Simulation summary

Q: What does G0W0@ωB97X-D3(BJ)//ωB97X-D3(BJ) give for gaseous AlF3(NCMe) (name: (acetonitrile)trifluoroaluminium) (remark: not checked against measurements)?
A: The ionisation energy of occupied level 2, counted from the highest, degenerate levels grouped is 13.9 eV, the ionisation energy of occupied level 3, counted from the highest, degenerate levels grouped is 14.3 eV, the ionisation energy of occupied level 4, counted from the highest, degenerate levels grouped is 15.0 eV, the ionisation energy of occupied level 5, counted from the highest, degenerate levels grouped is 15.3 eV, the ionisation energy of occupied level 6, counted from the highest, degenerate levels grouped is 16.1 eV and the ionisation energy of occupied level 7, counted from the highest, degenerate levels grouped is 17.9 eV.

Task: estimate the r2SCAN+rVV10 result for the etch step (*Si)2(*SiF)SiF → the surface without it + SiF2(g) (SiF2 leaving, with its neighbour's F; biaxially strained by -2%) on Si(100)-(2×1), with one F on each dimer atom (1.14 nm² cell) (remark: for the first to leave a perfect terrace).
Answer: zero point correction to the reaction energy (separated products) -0.13 eV

Q: What does r2SCAN meta-GGA give for Co diffusion along the coincidence interface of Cu(111) with Ta-terminated trigonal Ta2N(0001) (13:9 surface unit cells, twist angle 13.9°, in-plane strain in Ta2N of -1.2% and -1.2%) (remark: this method missed its lab check; an idealized interface)?
A: The substitutional cobalt energy relative to the most stable cobalt state there is 0.00 eV and the energy of the Co–vacancy complex on Cu sites above the most stable Co configuration there is 0.21 eV.

Task: estimate the r2SCAN+rVV10 on rev-vdW-DF2 geometries result for an ordered monolayer of the carboxylic acid C5H10O2 (R-COOH → RCOO* + ½ H2, R = butyl) on bare Ir(111) surface (coverage 5.24 molecules nm⁻², 1 per surface cell) (remark: this kind of calculation missed its lab check; such changes were mostly too negative).
Answer: coating-induced work function change -2.32 eV

Q: What does r2SCAN+rVV10//rev-vdW-DF2 give for bond cleavage in adsorbed PH3 yielding PH2* + H* on the Mo/Si termination of tetragonal MoSi2(110) (remark: the same calculation in rev-vdW-DF2 missed its lab check)?
A: The forward activation barrier from the adsorbed reactant is 0.86 eV and the transition-state level on the energy profile, with the gas-phase reactant as zero is -0.77 eV.

Q: What does harmonic transition-state theory on RPBE//rev-vdW-DF2 give for the AlH(CH3)2* → AlH(CH3)* + CH3* step on Al-terminated RuAl(100) already holding 11.2 CO* per nm² (surface cell area 1.07 nm²) (remark: an adsorbed state may be short-lived; the layer rearranges into a higher form than its reference, and a lower one may exist; the barrier may be too low, as DFT didn't follow the whole path; the reactant is unbound in this method, so this means little)?
A: The log10(k_f/s⁻¹) at 200 °C is -23.5, the log10(k_f/s⁻¹) at 300 °C is -17.5 and the log10(k_f/s⁻¹) at 400 °C is -13.3.

Task: estimate the rev-vdW-DF2 result for C(ads) on the Ti (0001) facet (1.9 C/nm², most stable site) (remark: magnetic, but relaxed without spin).
Answer: perpendicular height of carbon measured from the outermost atoms of the clean surface 0.31 Å, shortest C–Ti distance 1.99 Å and Bader charge on C -1.79 e

Task: estimate the HSE06 on r2SCAN geometries result for an O atom (bonded to 2 In and 2 Zn; 3.02 Å from the defect) at interstitial H (charge -1; as H on metal; nearest metals In at 1.8 Å, In at 1.9 Å, In at 2.1 Å, Zn at 3.1 Å and In at 3.4 Å) in a-In-Zn-O (cation ratio In:Zn = 5:1) (remark: such values missed their lab check; a learned potential made the glass; the structure isn't a minimum in HSE06; usually not the lowest form at this charge).
Answer: C_Q (e²qQ/h) of ¹⁷O -1.95 MHz

Task: estimate the PBEsol on HSE06 geometries result for the Cr_Ti defect in antiferrodistortive SrTiO3 (charge 0, spin 1, about C1 symmetry, nucleus: Ti with 6 O at 1.87 to 2.06 Å, 3.86 Å from the atom with the most spin, mean of 2 alike) (remark: some of the distortion may be the host's own).
Answer: N↑ − N↓ in the atom's Voronoi cell 0.020 electrons

Task: estimate the HSE06 hybrid DFT result for Be on Zn's site in Zn2SnO4 (P4122) (on the 4a site with 6 O neighbours at a mean 2.13 Å, with the pure elements as reservoirs) (remark: not checked against measurements).
Answer: formation energy with the Fermi level at midgap -1.60 eV, stable charge state q at midgap E_F 0.00 e, formation energy (charge +2, Fermi level at VBM) -2.42 eV, formation energy (charge +1, Fermi level at VBM) -2.04 eV and formation energy (charge 0, Fermi level at VBM) -1.60 eV

Task: estimate the HSE06 hybrid DFT result for a nearest-neighbor Y_Al–C_Al pair in α-Al2O3 (charge +2, spin 1/2, about C1 symmetry, nucleus: O with 2 Al at 1.76 to 1.81 Å and 1 Y at 2.02 Å, 2.39 Å from the atom with the most spin).
Answer: isotropic ¹⁷O hyperfine constant A_iso -14.8 MHz, axial component of the ¹⁷O hyperfine tensor, (A∥ − A_iso)/2 -11.7 MHz, ¹⁷O quadrupole coupling constant -2.07 MHz, EFG asymmetry parameter η 0.65, N↑ − N↓ in the atom's Voronoi cell 0.067 electrons and s-orbital spin population in the atom's PAW sphere 0.002 electrons

Task: estimate the HSE06 hybrid DFT result for H interstitial close to the Si(001)/HfO2 interface (0.1 Å into the amorphous HfO2 from interface 2, the lower (001) face of Si against HfO2, bonded to 2 Si at charge +1, bonded to 1 Si at charge -1) (remark: one site in one model).
Answer: M_tot (spin) for charge state +1 0.00 μB, d(H–Si), shortest bond of the H atom, q = +1 1.598 Å and IAO charge of the H atom, charge state +1 -0.15 e

Q: What does PBEsol ΔSCF on r2SCAN+rVV10 geometries give for an O atom (bonded to C, and to Ta of the surface) of intact adsorbed EtCOOH on clean, distorted cubic TaN(100) surface (0.65 nm⁻² coverage) (remark: its lab check passed, but had no case like this; the thin slab distorts; the surface is metastable, as it has a lower form; the slab is probably too thin, so it may be 0.4 eV off; at best metastable, as a reacted form is lower)?
A: The O 1s BE (vs. E_F, one-point calibration to experiment) is 531.86 eV.

Task: estimate the PBE0-D3(BJ)/SMD//B3LYP-D4 with no outer waters result for the aqueous conversion of [Sn(C3H4N2)2(H2O)3]²⁺ (roughly square pyramidal, singlet, ligand bound by 2 ring N, protonated at ring N ×2) to [Sn(C3H4N2)2(H2O)2]²⁺ (seesaw, singlet, ligand bound by 2 ring N, protonated at ring N ×2) (balanced by liquid water; ligand, in any protonation state: pyrazole) (remark: not checked against measurements).
Answer: ΔG°(25 °C) -7.0 kJ mol⁻¹

Q: What does rev-vdW-DF2 give for an ordered monolayer of the phosphonic acid C11H25O4P (R-PO(OH)2 → RPO3H* + ½ H2, R = 11-hydroxyundecyl) on bare Ni(111) (3.85 molecules per nm², 1 per cell) (remark: this kind of calculation missed its lab check; such tilts were far too large)?
A: The inclination of the molecular tails to the surface normal is 52 °.

Task: estimate the harmonic transition-state theory on r2SCAN+rVV10//rev-vdW-DF2 result for the reaction Al(CH3)2Cl* → Al(CH3)Cl* + CH3* on the Al/Sc termination of Al3Sc(111) precovered by Br at 7.7 per nm² (surface cell area 1.16 nm²) (remark: the same calculation in rev-vdW-DF2 missed its lab check on clean surfaces' barriers; may be too fast, as any rise to the separated fragments isn't counted).
Answer: log10(k_f/s⁻¹) at 200 °C -8.1, log10(k_f/s⁻¹) at 300 °C -5.0, log10(k_f/s⁻¹) at 400 °C -2.7 and log10 of the reactive uptake coefficient at 300 °C, excluding site blocking by the layer -17.4